Crystal  Symmetry  Case  Functional  Remark  Result  experiment
ordered W0.25Mo0.75S2  Imm2  neutral native S interstitial (S(i)), 24 atoms/cell  PBE+D3(BJ)  -  maximum host-atom displacement Δr_max 0.983 Å  -
ordered In0.125Al0.875N  P3m1  -  PBEsol  -  cell parameter a 3.159 Å; lattice constant c 20.45 Å  -
ordered Mg0.8Zn0.2O  C2/m  Al substituting for Mg (Al(Mg)) (site 1 of 2), 1 out of 12  r²SCAN  -  theoretical largest energy gap near the Fermi level 3.976 eV; theoretical E_gap (HOMO-LUMO) 0.000 eV  -
ordered PtGe0.5Si0.5(100)  Pmma  slab thickness = 9.9 Å  PBEsol  -  near-Fermi-level density of states (DOS, window half-width ≈ 0.2 eV) 0.184 states/eV per atom  -
Hf2CSn MAX phase  -  neutral missing Hf atom (v(Hf)), 32 atoms/cell  PBEsol  doubtful  near-Fermi-level density of states (DOS, window half-width ≈ 0.4 eV) 0.303 states/eV per atom  -
Cd3SSe2  P-3m1  -  RPBE  doubtful  near-Fermi-level density of states (DOS, window half-width ≈ 0.2 eV) 0.091 states/eV per atom  -
diamond (C)  -  (111)-oriented surface, d_slab = 6.2 Å, hydrogen termination  SCC-DFTB+LJ (tight binding)  -  theoretical band gap 7.7 eV  bulk C (diamond, Fd-3m): band gap 5.33 eV (indirect)
PtPd2NiSi4  Pm  -  optB88-vdW  -  near-Fermi-level density of states (DOS, window half-width ≈ 0.4 eV) 0.280 states/eV per atom  -